Computed values

V2MoTiN4 (P-6m2), on the lattice of V2MoCrN4 by vdW-DF3-opt1 -> electronic DOS in a window of about ±0.2 eV centered on the Fermi energy 0.528 states/eV per atom
tetragonal Zr2MnCd (P4/mmm), at a pressure of 7.5 GPa by DFT-PBEsol -> electronic DOS in a window of about ±0.2 eV centered on the Fermi energy 0.837 states/eV per atom, mean magnitude of the group velocity on the Fermi surface 3.223 10⁵ m/s
tetragonal Ce2CuO4 (I4/mmm) by DFT (LDA) -> electronic DOS in a window of about ±0.2 eV centered on the Fermi energy 1.714 states/eV per atom, spin polarization P close to the Fermi level 69.04 %, largest local magnetic moment (spin contribution) 0.488 Bohr magnetons
chi-WCo3, biaxial ε∥ = +1.6%, (10-10) plane by MS1 -> electronic DOS in a window of about ±0.2 eV centered on the Fermi energy 0.519 states/eV per atom, spin polarization P close to the Fermi level 18.87 %, largest local magnetic moment (spin contribution) 0.833 Bohr magnetons
tetragonal Cd3LaZr2 (P4/mmm), lattice parameters set to Mg3LaZr2 values by BEEF-vdW -> electronic DOS in a window of about ±0.2 eV centered on the Fermi energy 1.110 states/eV per atom
monoclinic Pt3CoGe4 (Pm) by DFT (LDA) -> electronic DOS in a window of about ±0.2 eV centered on the Fermi energy 0.348 states/eV per atom
hexagonal Ti2TaCu6 (P6/mmm), at a pressure of 6 GPa by DFT (LDA) -> electronic DOS in a window of about ±0.2 eV centered on the Fermi energy 0.483 states/eV per atom
NbRu4Al3 (Cmmm), +1.6% biaxial strain in the (100) plane by DFT (LDA) -> electronic DOS in a window of about ±0.2 eV centered on the Fermi energy 0.510 states/eV per atom